According to mBEEF, the (11-20) surface of Li4ZnN2 in R-3m (3.6 Å film) (remark: doubtful: it includes the strain energy of another functional's geometry) has a surface energy of 0.70 J/m².
At the r2SCAN+D3(BJ)-ATM level, neutral antisite phosphorus on the indium sublattice (site 2 of 2) in In₃AlP₂As₂ in C2, #5 (32 atoms per supercell, pure elements as reference) shows a defect formation energy of 2.70 eV.
At the LDA level, IrRh₂Pt in P4/mmm, #123 shows a density of states within about 0.4 eV of the Fermi level of 1.232 states/eV per atom.
At the LDA level, the (100) surface of Ti₅ZnGa₂ in I4/mmm, #139 (d_slab = 9.9 Å) (remark: doubtful: it includes the strain energy of another functional's geometry) shows a surface energy of 2.14 J/m².
At the r2SCAN level, Au₃TaSe₄ in P4̄3m, #215 shows an energy of formation of -0.36 eV per atom.
According to r2SCAN, a (101)-oriented slab of PtTe (≈14 Å thick, Te → S substitution at the outermost Te sites) has an electron affinity of 5.27 eV.
According to PBEsol, La₃AgAl₃Ge₂ in P6̄2m, #189 has a volume of 22.5 Å³ per atom.
At the r2SCAN level, mercury substituting for indium in Ca₂PdIn in P4/mmm, #123 (substituted fraction x = 1/8) shows a density of states within about 0.4 eV of the Fermi level of 0.481 states/eV per atom.
According to HISS, a freestanding sheet of Te₂Se (remark: doubtful) has an electron affinity of 4.88 eV.
According to rMS-RPBEl, TiGaO₃ in R3c, #161 (remark: doubtful: it includes the strain energy of another functional's geometry) has an energy of mixing from Ga2O3 and Ti2O3 in the R-3c structure of 103.5 meV/atom.
At the r2SCAN level, iron substituting for iridium (next to 6 Sn and 3 U) in UIrSn in P6̄2m, #189 (doped with 16.7% iron) (remark: doubtful: a reported test of magnetic order or of stability may not show what is said of it) shows a net spin moment of the cell of 12.31 μB.
According to MACE-MPA-0 (machine-learned potential), Au₆Ag₅Ge in C2/m, #12 has a lowest optical phonon at the zone centre (negative if imaginary) of 31.80 cm⁻¹.